DFT results

We ran DFT-r2SCAN on a neutral Zn vacancy in Cu2ZnIn2S5 in Cm (Zn-rich) and found that its formation energy without structural relaxation is 2.21 eV.
We ran DFT-r2SCAN on a neutral silicon-site vacancy in Sm3Ir2Si2 in Cmcm (Si-rich growth conditions) and found that its formation energy without structural relaxation is 3.31 eV and its net magnetic moment change without the 4f contribution is 0.0 μ_B.
We ran DFT-r2SCAN on a neutral titanium-site vacancy in Sr2Ti2Sb2OF2 in I4/mmm (Ti-rich growth conditions) and found that its formation energy without structural relaxation is 3.13 eV and its change in net magnetisation is 0.4 μ_B.
When a neutral oxygen-site vacancy in Hf3GeO8 in I-42m (8i site at (0.21, 0.21, 0.41), O-rich conditions) is calculated with DFT-r2SCAN, the formation energy without structural relaxation is 5.42 eV and the change in net magnetisation is 0.0 μ_B.